Simulation summary

With r²SCAN, we obtain for hexagonal Ba1 Ce1 N2 (P6₃/mmc) a nearest neighbours (Ce–N) of 2.45 Å and a nearest neighbours (Ba–N) of 2.87 Å.

With r2SCAN+rVV10, we obtain for monoclinic N1 Sb1 Sr2 Zn1 (P2₁/m) a nearest neighbours (Zn–N) of 1.89 Å, a nearest neighbours (Sr–N) of 2.47 Å and a nearest neighbours (Zn–Sb) of 2.60 Å.

Calculations on Y2Te3 (Fddd) with r2SCAN+rVV10 yield a nearest neighbours (Y–Te) of 3.06 Å.

With r2SCAN+rVV10, we obtain for orthorhombic Cl3 Cs1 Li2 (Pbcn) a nearest neighbours (Li–Cl) of 2.30 Å and a nearest neighbours (Cs–Cl) of 3.51 Å.

Calculations on BeCdSn2As4 (I-4) with r2SCAN+rVV10 yield a nearest neighbours (Be–As) of 2.28 Å, a nearest neighbours (Sn–As) of 2.60 Å and a nearest neighbours (Cd–As) of 2.61 Å.

With r²SCAN, we obtain for orthorhombic C2 Fe1 N7 Sr6 (P2₁2₁2) a nearest neighbours (C–N) of 1.23 Å, a nearest neighbours (Fe–N) of 1.85 Å and a nearest neighbours (Sr–N) of 2.52 Å.

With r²SCAN, we obtain for tetragonal Hf3 O8 Si1 (I4̄2m) a nearest neighbours (Si–O) of 1.66 Å and a nearest neighbours (Hf–O) of 2.02 Å.

Calculations on tetragonal Bi1 F1 O2 Zn1 (P4mm) with r2SCAN+rVV10 yield a nearest neighbours (Zn–F) of 1.94 Å, a nearest neighbours (Zn–O) of 2.03 Å and a nearest neighbours (Bi–O) of 2.23 Å.

Calculations on Sr3As2 (Pnma) with r2SCAN+rVV10 yield a nearest neighbours (Sr–As) of 3.05 Å.

Calculations on monoclinic F1 O3 Tc1 (P2₁/c) with r2SCAN+rVV10 yield a nearest neighbours (Tc–O) of 1.66 Å and a nearest neighbours (Tc–F) of 2.02 Å.

Calculations on BaS (Pm-3m) with r2SCAN+rVV10 yield a nearest neighbours (Ba–S) of 3.30 Å.

Calculations on rhombohedral Ca2 O16 Ti7 (R3̄) with r²SCAN yield a nearest neighbours (Ti–O) of 1.91 Å and a nearest neighbours (Ca–O) of 2.36 Å.